Calculated properties

The point defect V_C (q = 0) (next to 2 Hf and 4 Nb) in Nb₅HfC₄ in P1̄ (30-atom cell) was studied in r2SCAN meta-GGA, where its density of states within about 0.4 eV of the Fermi level equals 0.475 states/eV per atom.
Within r2SCAN+rVV10+SOC, AuTlSe in C2/m (remark: doubtful: the average over energy may be far from the value at the Fermi level itself, and can even change the other way) is found to have a density of states within about 0.4 eV of the Fermi level of 0.109 states/eV per atom.
Within r2SCAN+rVV10, the point defect As_Al in γ-AlTi in P4/mmm (1 in 16) is found to have a density of states within about 0.4 eV of the Fermi level of 0.750 states/eV per atom.
TaNi6Cu5 in P2/m was studied in N12, where its density of states within about 0.4 eV of the Fermi level equals 0.575 states/eV per atom.
A neutral Ti vacancy in TiCrAl6 in P4/mmm (32-atom cell) was studied in DFT (PBEsol), where its density of states within about 0.4 eV of the Fermi level equals 0.497 states/eV per atom, its spin polarisation near the Fermi level equals 14.54 %, its net spin moment of the cell equals 5.709 μB and its largest spin moment on one atom equals 1.742 μB.
Within DFT (PBEsol), Zn₆La₂Ge₃ in P6̄2m is found to have a density of states within about 0.4 eV of the Fermi level of 0.174 states/eV per atom.
Rh in Fm-3m was studied in BEEF-vdW, where its density of states within about 0.4 eV of the Fermi level equals 1.480 states/eV per atom.
Within DFT-LDA, GaY₂Si₂ in P4/mbm is found to have a density of states within about 0.4 eV of the Fermi level of 0.375 states/eV per atom.
The point defect Mg_Ag in AgCa₂ in I4/mmm (1 in 9) was studied in r2SCAN+SOC, where its density of states within about 0.4 eV of the Fermi level equals 0.811 states/eV per atom.
Within r2SCAN+D3(BJ), Au2Zn2In in P4/mbm is found to have a density of states within about 0.4 eV of the Fermi level of 0.290 states/eV per atom.
Mg substituting for Ti (site 1 of 3) in Ti5Rh4Pd in P4/mmm (1 in 20) was studied in r2SCAN meta-GGA, where its density of states within about 0.4 eV of the Fermi level equals 1.084 states/eV per atom.
Within DFT (PBEsol), the point defect N_C in Sc₆Mg₂C in Fm3̄m (1 in 4) is found to have a density of states within about 0.4 eV of the Fermi level of 1.156 states/eV per atom.
The point defect Ca_V in A15 PdV₃ (16.7% Ca) was studied in DFT (PBEsol), where its density of states within about 0.4 eV of the Fermi level equals 1.213 states/eV per atom, its spin polarisation near the Fermi level equals 4.05 %, its net spin moment of the cell equals 0.969 μB and its largest spin moment on one atom equals 1.238 μB.
OsTiSr₂O₆ in Fm3̄m was studied in DFT (PBEsol), where its density of states within about 0.4 eV of the Fermi level equals 0.455 states/eV per atom.
BiPd₅As in P4/mmm was studied in r2SCAN+SOC, where its density of states within about 0.4 eV of the Fermi level equals 0.498 states/eV per atom.
Within OFR2, Ga₄CuIr₃Sr₂ in P4̄m2 is found to have a density of states within about 0.4 eV of the Fermi level of 0.453 states/eV per atom.
Within vdW-DF-cx, Cr₄ZnCuS₈ in I4̄m2 is found to have a density of states within about 0.4 eV of the Fermi level of 0.332 states/eV per atom, a spin polarisation near the Fermi level of 84.38 % and a largest spin moment on one atom of 2.772 μB.
Within HSE06 hybrid DFT, Al₂Co₃Ag₃ in Pm is found to have a density of states within about 0.4 eV of the Fermi level of 0.296 states/eV per atom, a spin polarisation near the Fermi level of -4.36 % and a largest spin moment on one atom of 2.067 μB.
Within r2SCAN meta-GGA, the point defect Ta_W in Al₃W in Pmm2 (1 in 8) is found to have a density of states within about 0.4 eV of the Fermi level of 0.321 states/eV per atom.
Within WC, the point defect In_B in Ni₂B in I4/mcm (1 in 8) is found to have a density of states within about 0.4 eV of the Fermi level of 0.735 states/eV per atom.
Within DFT (PBEsol), a neutral Bi-on-Sb antisite (site 1 of 2) in Y6As2Sb3Bi in P-1 (36-atom cell) is found to have a density of states within about 0.4 eV of the Fermi level of 0.169 states/eV per atom.
The point defect La_Ba in Ti₅Ba₂O₉ in P4/mmm (1 in 4) was studied in r2SCAN meta-GGA, where its density of states within about 0.4 eV of the Fermi level equals 0.313 states/eV per atom.
The point defect V_Pt (q = 0) in Ga₃CuPt₂ in R3̄c (24-atom cell) was studied in MGGAC, where its density of states within about 0.4 eV of the Fermi level equals 0.365 states/eV per atom.
The point defect Zn_Ge (site 2 of 3) in IrGe₄ in P3₁21 (1 in 24) was studied in DFT (PBEsol), where its density of states within about 0.4 eV of the Fermi level equals 0.295 states/eV per atom.
The point defect V_Ru (q = 0) in SnRuLa in C2/m (36-atom cell) was studied in HSE06 hybrid DFT, where its density of states within about 0.4 eV of the Fermi level equals 0.354 states/eV per atom.
Within r2SCAN meta-GGA, the point defect Sb_Si in Pt₃SrSi₂ in P6/mmm (5.56% Sb) is found to have a density of states within about 0.4 eV of the Fermi level of 0.445 states/eV per atom.
SnZn₃Au₄Ca₂ in P4̄m2 was studied in DFT-LDA, where its density of states within about 0.4 eV of the Fermi level equals 0.381 states/eV per atom.
Within r2SCAN+SOC, the point defect Znᵢ (q = 0) in Ga₃Zn₄PdLa₂ in P4̄m2 (30-atom cell) is found to have a density of states within about 0.4 eV of the Fermi level of 0.392 states/eV per atom.
The point defect V_Ge (q = 0) (6-fold site) in NiPt₂Ge₄ in R3̄m (28-atom cell) was studied in r2SCAN meta-GGA, where its density of states within about 0.4 eV of the Fermi level equals 0.366 states/eV per atom.
GaAu₂Y₃ in P4/mmm was studied in DFT-LDA, where its density of states within about 0.4 eV of the Fermi level equals 0.681 states/eV per atom.
Within rev-vdW-DF2, Rh₅Pd₃Mo in Imm2 is found to have a density of states within about 0.4 eV of the Fermi level of 1.023 states/eV per atom.
Within DFT-LDA, the point defect Ba_La in OsLaRb₂O₆ in Fm3̄m (1 in 4) is found to have a density of states within about 0.4 eV of the Fermi level of 0.391 states/eV per atom.